Simulation summary

ordered Hf₀.₂₅Ti₀.₇₅Si in Pmn2₁, -1.5% (001) biaxial strain, out-of-plane dimension fixed | PW91 | E_strained − E_unstrained 8.076 meV per atom | average in-plane stress (tensile positive) -5.732 GPa
ordered In₀.₄Ga₀.₆Sb in I4̄m2, +2.4% (001) biaxial strain, out-of-plane dimension fixed | GGA-PBEsol (remark: doubtful) | E_strained − E_unstrained 9.615 meV per atom
beta-NbNO, +3% [001] uniaxial strain, lateral dimensions fixed | GGA-PBE (remark: doubtful) | E_strained − E_unstrained 11.77 meV per atom
As1 Ga1 In1 Sb1 in P3m1, +1.5% (0001) biaxial strain, out-of-plane dimension fixed | r2SCAN meta-GGA | E_strained − E_unstrained 5.108 meV per atom | average in-plane stress (tensile positive) 1.836 GPa
hafnium platinum sulfide (HfPtS₄) in P2/m, +0.8% (100) biaxial strain | PET-OMat-S+D3(BJ) (machine-learned potential) | E_strained − E_unstrained 1.264 meV per atom | average in-plane stress (tensile positive) 1.187 GPa
2H-Ag, -3.6% (0001) biaxial strain | GGA-PBE (remark: doubtful) | E_strained − E_unstrained 28.97 meV per atom
lithium niobium oxide (Li₄NbO₄) in I4/m, uniaxial [100] strain of +1.5% | PET-MAD-S 1.6 (machine-learned potential) | E_strained − E_unstrained 0.521 meV per atom | uniaxial tensile stress (negative in compression) 1.150 GPa
yttrium scandium indium nitride (YSc₂In₂N₅) in R3̄m, +0.8% (0001) biaxial strain | PET-OMAD-S (machine-learned potential) | E_strained − E_unstrained 1.901 meV per atom | average in-plane stress (tensile positive) 3.059 GPa
Hf4ZrN5 in Immm, +1% biaxial strain in the (001) plane | PET-OMAD-S (machine-learned potential) | E_strained − E_unstrained 3.696 meV per atom | average in-plane stress (tensile positive) 5.055 GPa
zincblende AlSb, +1.6% (001) biaxial strain | TPSS | E_strained − E_unstrained 3.684 meV per atom | average in-plane stress (tensile positive) 1.232 GPa
rocksalt PbTe in Fm3̄m, +2% (001) biaxial strain | GFN1-xTB (tight binding) | E_strained − E_unstrained 21.71 meV per atom | average in-plane stress (tensile positive) 5.441 GPa
nickel aluminum carbide (Ni₉Al₃C) in P4/mmm, +2.4% (001) biaxial strain | PET-OMat-S (machine-learned potential) | E_strained − E_unstrained 8.472 meV per atom | average in-plane stress (tensile positive) 4.830 GPa
ordered W₀.₅Mo₀.₅N in Imm2, uniaxial [100] strain of -1% | PET-OMAD-S (machine-learned potential) | E_strained − E_unstrained 1.176 meV per atom | uniaxial tensile stress (negative in compression) -3.829 GPa
ordered Mg₀.₅Zn₀.₅O in P3m1, uniaxial [0001] strain of -3% | GGA-PBEsol | E_strained − E_unstrained 3.262 meV per atom | uniaxial tensile stress (negative in compression) -2.516 GPa
tetragonal SiS₂, +0.8% (001) biaxial strain | revPBE+D3(BJ) (remark: doubtful: it relaxed to a cell whose proportions differ from the given one's by over 8%) | E_strained − E_unstrained 0.201 meV per atom | average in-plane stress (tensile positive) 0.200 GPa
thallium aluminum fluoride (TlAlF₄) in P4/mmm, uniaxial [001] strain of +3% | PET-OMAD-S (machine-learned potential) | E_strained − E_unstrained 2.726 meV per atom | uniaxial tensile stress (negative in compression) 2.054 GPa